Within HSEsol, SnGeSi (P-3m1) (+3% biaxial strain in the (0001) plane) is found to have a computed band gap E_g of 0.00 eV. B2AsSb (R3m) was studied in r²SCAN (remark: without LO-TO splitting), where its top zone-centre optical mode equals 684 1/cm. Within GGA-PBEsol, Rb2CdSnCl6 (R-3) is found to have a volume per atom of 29.6 A^3/atom. ScYAl2N4 (P2/m) was studied in r²SCAN, where its bulk modulus B_0 equals 218 GPa. Within GGA-PBEsol, CaZn2As2 (P-3m1) is found to have a bulk modulus B_0 of 64 GPa. Nb3SeS8 (C2/m) was studied in MS-PBEl (remark: doubtful: it includes the strain energy of another functional's geometry), where its formation energy equals -0.55 eV per atom. ordered GaTe0.5S0.5 (P63mc) was studied in r²SCAN+D3(BJ), where its formation energy equals -0.55 eV per atom. Within GGA-PBEsol, CsZn2BO3Cl2 (R32) (-1.5% biaxial strain in the (0001) plane, other dimensions held) is found to have a lowest zone-center optical phonon frequency (negative if imaginary) of 31.46 1/cm. Within B3PW91, CdHg2In3Sb3Te3 (Cm) is found to have a computed direct gap E_g,dir of 0.666 eV. Within LAK, InAlO3 (R3m) is found to have a formation energy of -2.64 eV per atom. SrSe3 (P-421m) (on the lattice of SrS3) was studied in DD-r²SCANH, where its computed band gap E_g equals 1.72 eV. CsO3Br (R3m) was studied in GGA-PBEsol, where its bulk modulus B_0 equals 18 GPa. Within HSE, Ti4In (Immm) is found to have a N(E) within ~0.4 eV of E_F of 0.626 states/eV per atom. MoPt2Co (P4/mmm) was studied in EAM (force field), where its elastic tensor component C44 equals 75.14 GPa, its ν (Hill average) equals 0.391, its polycrystalline longitudinal elastic wave velocity v_l equals 4.162 km/s, its isotropic aggregate V_S equals 1.764 km/s and its Debye temperature from elastic constants equals 244.9 K. Within HSE, ordered In0.8Ga0.2As0.2Sb0.8 (Imm2) (at 6 GPa) is found to have a computed band gap E_g of 0.71 eV. MoCo5RhGa (Pmmm) was studied in SevenNet-l3i5 (machine-learned potential), where its isotropic aggregate V_S equals 2.809 km/s and its Debye temperature from elastic constants equals 407.5 K.